Computed values

When a neutral Zr vacancy in ZrNbCN (R3m) (28-atom cell, from the pure elements) is calculated with r2SCAN meta-GGA, the E_form is 4.0 eV.

When a neutral vacant molybdenum site (VMo) (site 2 of 2) in WMo3Te8 (P-6m2, hexagonal) (36-atom cell, chemical potentials of the pure elements) is calculated with MACE-MPA-0 (machine-learned potential) (remark: doubtful: it includes the strain energy of another functional's geometry), the E_form is 2.0 eV.